Calculated properties

crystal & symmetry & system & method & remark & result & experimental value \\
\hline
MgGeBi2 & I-42d & - & DFT-PBEsol & - & elastic stiffness constant C$_{44}$ 14.03 GPa; polycrystalline Poisson's ratio ν (Hill average) 0.361; v$_L$ (polycrystal) 2.855 km/s; aggregate shear-wave velocity V$_S$ 1.330 km/s; Debye temperature (elastic) 137.5 K & - \\
orthorhombic ZrGe & Cmcm, orthorhombic & - & MACE-MPA-0 (machine-learned potential) & - & relative energy vs. the Fm$\bar{3}$m polymorph -77.65 meV atom⁻¹ & - \\
Au2HgSnSeTe3 & Cm & - & AM05 & - & enthalpy of formation -0.10 eV/atom & - \\
Al$_{2}$GaInP$_{4}$ & No. 82 & - & DFT-PBEsol & - & enthalpy of formation -0.44 eV/atom & - \\
tetragonal CdZn$_3$Te$_4$ & P$\bar{4}$m2, tetragonal & under biaxial strain of +1.6% in the (001) plane & DFT-r2SCAN & without LO-TO splitting & ω$_{max}$(Γ) 186 cm⁻¹ & - \\
cubic MgZrIrGa & F$\bar{4}$3m, cubic & - & DFT-PBEsol & doubtful & average electronic part of the relative permittivity 19.87; lattice thermal conductivity (κ$_{xx}$ + κ$_{yy}$ + κ$_{zz}$)/3 at 300 K 6.398 W/m·K; orientation-averaged phonon thermal conductivity at 300 K for isotopically pure material 6.479 W/m·K; isotropically averaged refractive index n(λ → ∞) 4.457 & - \\
orthorhombic Al$_4$CO$_4$ & Cmc2$_1$, orthorhombic & under biaxial strain of +1% in the (001) plane & r2SCAN+D3(BJ)-ATM & - & lowest zone-centre optic mode frequency (negative when imaginary) 160.0 cm⁻¹; average electronic part of the relative permittivity 3.149; isotropically averaged refractive index n(λ → ∞) 1.774 & unstrained Al4CO4 (orthorhombic): refractive index = 1.985 (at 589 nm, least principal value) \\
1T-HfS$_2$ & - & under +3% shear between [1$\bar{1}$00] and [11$\bar{2}$0] & r2SCAN+D3(BJ) & - & lowest zone-centre optic mode frequency (negative when imaginary) 152.5 cm⁻¹; lattice thermal conductivity (κ$_{xx}$ + κ$_{yy}$ + κ$_{zz}$)/3 at 300 K 13.38 W/m·K; lattice thermal conductivity perpendicular to the c axis at 300 K 18.61 W/m·K; orientation-averaged phonon thermal conductivity at 300 K for isotopically pure material 13.47 W/m·K & - \\